{"compound": "LaKO2", "space_group": "P63/mmc", "method": "DFT-PBEsol", "elastic tensor component C33 [GPa]": 100.7, "elastic tensor component C44 [GPa]": 16.91, "Hill-averaged Poisson ratio": 0.297, "longitudinal wave velocity of the polycrystalline aggregate [km/s]": 4.877, "transverse acoustic velocity vT in polycrystalline form [km/s]": 2.621, "θD from the mean sound velocity [K]": 330.9}
{"compound": "SnGe2Si5", "space_group": "P3m1", "method": "vdW-DF-cx", "ΔEf [eV per atom]": 0.09}
{"compound": "Ag2InAu", "space_group": "P4/mmm", "system": "lattice fixed to that of AuInSn2", "method": "DFT (LDA)", "mean density of states in a window of roughly ±0.2 eV centred on EF [states/eV per atom]": 0.390}
{"compound": "Sn2Al3RuTi3", "space_group": "P-62m", "method": "r2SCAN+rVV10", "remark": "doubtful: it includes the strain energy of another functional's geometry", "ΔEf [eV per atom]": -0.37}
{"compound": "Mg2Si", "space_group": "Fm-3m", "system": "+1% biaxial strain in the (001) plane", "method": "PET-MAD-S 1.6 (machine-learned potential)", "strain energy [meV per atom]": 1.892, "mean biaxial stress (tension positive) [GPa]": 1.407}
{"compound": "Ba5Sb4", "space_group": "Cmce", "method": "hybrid DFT (HSE06)", "calculated energy gap [eV]": 0.78}
{"compound": "Ga3AlCu2O8", "space_group": "R-3m", "method": "DFT (r2SCAN)", "spin polarisation of the electronic states near the Fermi level [%]": -90.10, "maximum local spin moment [μB]": 0.694}
{"compound": "La2Sc", "space_group": "C2/c", "method": "SevenNet-l3i5 (machine-learned potential)", "ΔEf [eV per atom]": 0.05}
{"compound": "CaRbCsCl4", "space_group": "I4mm", "system": "-1.2% biaxial strain parallel to (001)", "method": "DFT-PBEsol", "remark": "without LO-TO splitting", "ω_max(Γ) [1/cm]": 313}
{"compound": "InBN2", "space_group": "P-4m2", "system": "at 3 GPa", "method": "DFT (r2SCAN)", "a-axis length [Å]": 2.919, "lattice parameter c [Å]": 4.646, "volumetric mass density [g/cm³]": 6.446, "⟨dNN⟩ [Å]": 1.776, "distance from boron to the closest atom in its first coordination shell [Å]": 1.666, "maximum first-shell bond length around boron [Å]": 1.666}
{"compound": "HgZnSeTe", "space_group": "Cm", "method": "DFT-PBEsol", "calculated energy gap [eV]": 0.00}
{"compound": "Bi2Mn2Ba", "space_group": "I4/mmm", "system": "at 0.5 GPa", "method": "hybrid DFT (HSE06)", "calculated energy gap [eV]": 0.66}
{"compound": "AlPt2Hf2Sb", "space_group": "I-42d", "method": "DFT (r2SCAN)", "remark": "without LO-TO splitting", "ω_max(Γ) [1/cm]": 304}
{"compound": "VTaGe2Si2", "space_group": "Amm2", "method": "PET-MAD-S 1.6 (machine-learned potential)", "remark": "without LO-TO splitting", "ω_max(Γ) [1/cm]": 317}
{"compound": "NbLuSe4", "space_group": "C2/c", "method": "SevenNet-l3i5 (machine-learned potential)", "lowest q = 0 optical phonon frequency ν_opt (minus sign if imaginary) [1/cm]": 50.96}
{"compound": "BiLaO4", "space_group": "C2/c", "method": "DFT-PBEsol", "GH [GPa]": 52.83, "Hill Young's modulus EH [GPa]": 138.1, "Hill-averaged Poisson ratio": 0.307, "longitudinal wave velocity of the polycrystalline aggregate [km/s]": 4.939, "transverse acoustic velocity vT in polycrystalline form [km/s]": 2.606}